| Crystal | Space group | Method | Bulk modulus B0 [GPa] |
|---|---|---|---|
| LiMoO2 | R-3m | r2SCAN+U | 101 |
| CuZnRuO4 | Imma | r2SCAN meta-GGA | 169 |
| Y6CO3N2 | C2/m | r2SCAN meta-GGA | 156 |
| BGSe | Pc | r2SCAN+rVV10 | 36 |